{"compound": "Zr4TaRu5", "space_group": "P4/mmm, no. 123", "method": "r²SCAN", "plasma energy [eV]": 4.12, "rms Fermi velocity ⟨v_F²⟩^(1/2) [×10⁵ m/s]": 4.97, "ρ_0λ product [×10⁻¹⁶ Ω m²]": 16.7, "ω_p,min [eV]": 3.64, "ħω_p (max) [eV]": 4.34, "product of bulk resistivity and mean free path (ρ_0λ) along the optimal axis [×10⁻¹⁶ Ω m²]": 14.7}
{"compound": "Ta3AuC2", "space_group": "P63/mmc, no. 194", "method": "r²SCAN", "plasma energy [eV]": 3.63, "rms Fermi velocity ⟨v_F²⟩^(1/2) [×10⁵ m/s]": 4.77, "ρ_0λ product [×10⁻¹⁶ Ω m²]": 18.8, "ω_p,min [eV]": 3.49, "ħω_p (max) [eV]": 3.69, "product of bulk resistivity and mean free path (ρ_0λ) along the optimal axis [×10⁻¹⁶ Ω m²]": 18.1}
{"compound": "CaIn8Bi6", "space_group": "R-3", "method": "r2SCAN+rVV10", "plasma energy [eV]": 3.13, "rms Fermi velocity ⟨v_F²⟩^(1/2) [×10⁵ m/s]": 5.45, "ρ_0λ product [×10⁻¹⁶ Ω m²]": 29.0, "ω_p,min [eV]": 2.49, "ħω_p (max) [eV]": 3.40, "product of bulk resistivity and mean free path (ρ_0λ) along the optimal axis [×10⁻¹⁶ Ω m²]": 25.3}
{"compound": "BaMg3Pd", "space_group": "Pm-3m, no. 221", "method": "r²SCAN", "plasma energy [eV]": 3.65, "rms Fermi velocity ⟨v_F²⟩^(1/2) [×10⁵ m/s]": 4.97, "ρ_0λ product [×10⁻¹⁶ Ω m²]": 20.6, "spin polarization P of the electric current [%]": 18}
{"compound": "Fe3Al", "space_group": "R-3m, no. 166", "method": "r²SCAN", "plasma energy [eV]": 5.09, "rms Fermi velocity ⟨v_F²⟩^(1/2) [×10⁵ m/s]": 5.18, "ρ_0λ product [×10⁻¹⁶ Ω m²]": 11.4, "ω_p,min [eV]": 4.88, "ħω_p (max) [eV]": 5.49, "product of bulk resistivity and mean free path (ρ_0λ) along the optimal axis [×10⁻¹⁶ Ω m²]": 9.84}
{"compound": "Ta3Mo2Au", "space_group": "P4/mmm, no. 123", "method": "r²SCAN", "plasma energy [eV]": 4.54, "rms Fermi velocity ⟨v_F²⟩^(1/2) [×10⁵ m/s]": 3.74, "ρ_0λ product [×10⁻¹⁶ Ω m²]": 10.1, "ω_p,min [eV]": 4.35, "ħω_p (max) [eV]": 4.88, "product of bulk resistivity and mean free path (ρ_0λ) along the optimal axis [×10⁻¹⁶ Ω m²]": 9.95}
{"compound": "Hf2Zn2In", "space_group": "P4/mbm", "method": "r²SCAN", "plasma energy [eV]": 2.95, "rms Fermi velocity ⟨v_F²⟩^(1/2) [×10⁵ m/s]": 4.37, "ρ_0λ product [×10⁻¹⁶ Ω m²]": 25.9, "ω_p,min [eV]": 2.52, "ħω_p (max) [eV]": 3.66, "product of bulk resistivity and mean free path (ρ_0λ) along the optimal axis [×10⁻¹⁶ Ω m²]": 17.1}
{"compound": "TiV2Pd", "space_group": "Ama2, no. 40", "method": "r²SCAN", "plasma energy [eV]": 1.74, "rms Fermi velocity ⟨v_F²⟩^(1/2) [×10⁵ m/s]": 1.40, "ρ_0λ product [×10⁻¹⁶ Ω m²]": 25.3, "ω_p,min [eV]": 1.57, "ħω_p (max) [eV]": 1.84, "product of bulk resistivity and mean free path (ρ_0λ) along the optimal axis [×10⁻¹⁶ Ω m²]": 22.4}